Ba4LiAg3Hf2S10 (P1) by DFT (PBEsol) -> E_form -1.50 eV atom⁻¹
Cu4In4Te3SeS4 (P1) by DFT (LDA) (remark: doubtful: it includes the strain energy of another functional's geometry) -> E_form -0.40 eV atom⁻¹
Ca4SbTe2Br (Cccm) by BLYP+D3(BJ) (remark: doubtful: it includes the strain energy of another functional's geometry) -> E_form -1.84 eV atom⁻¹
LiSb3O4Cl2 (Amm2) by DFT (PBEsol) -> E_form -1.43 eV atom⁻¹
La3Ag4Sn2Ge2 (C2/m) by MACE-MPA-0 (machine-learned potential) -> E_form -0.61 eV atom⁻¹
CsAcS2 (R-3m) by r2SCAN+rVV10 -> E_form -2.25 eV atom⁻¹
BaCa4Te5 (C2/m) by TM (remark: doubtful: it includes the strain energy of another functional's geometry) -> E_form -1.72 eV atom⁻¹
HfTi3Mo4N4 (I4mm) by r2SCAN+D3(BJ)-ATM -> E_form -1.22 eV atom⁻¹